1. α-cristobalite SiO2(101) with 4.9 single silanols per nm², Zr atom (in C6H18N3Zr; bonded to 3 N, and to 2 O of the surface) of the adsorbed product of the step O-H* + Zr(NMe2)4 → O-Zr(NMe2)3* + HNMe2, coverage 0.61 per nm²: HSE06 ΔSCF on r²SCAN+rVV10 geometries (remark: its lab check passed, but had no case like this; its calibration, in a metal, may not carry over; the product may have lower forms; less sure for a transition metal in a compound) Zr 3d5/2 core-level binding energy (CLBE, from the surface's pre-adsorption vacuum level, aligned to one measured peak) 186.18 eV
2. hydroxylated m-ZrO₂(-111) slab with 4.5 bridge-bonded OH per nm² of surface, surface Zr atom (bonded to 6 O, and to Cl of the adsorbate; 1.5 Å below the adsorbate-free surface's top heavy atom) beside reacted SiMe3Cl (split into C3H9Si (on O) and Cl (on Zr)), θ = 0.75 nm⁻²: r²SCAN ΔSCF on r²SCAN+rVV10 geometries (remark: its lab check passed, but had no case like this; its calibration, in a metal, may not carry over; other products may be lower; less sure for a transition metal in a compound) Zr 3d5/2 core-level binding energy (CLBE, from the surface's pre-adsorption vacuum level, aligned to one measured peak) 185.84 eV